Calculated properties

r2SCAN with spin-orbit coupling, by independent particles and with the shift to HSE06's gap, at 589 nm predicts that Sr₂AuO₃ in C2/m (gap: HSE06, wavelength: 589, thickness: 500) has a refractive index n at 589 nm with SOC (below the direct band gap) of 3.06 and a Δn at 589 nm (with SOC, for hν < direct E_g) of 1.898. r2SCAN with spin-orbit coupling, by independent particles and with the shift to HSE06's gap, at 589 nm predicts that ScAlTeO₆ in P4₂nm (gap: HSE06, wavelength: 589, thickness: 500) has a refractive index n at 589 nm with SOC (below the direct band gap) of 1.94 and a Δn at 589 nm (with SOC, for hν < direct E_g) of 0.098.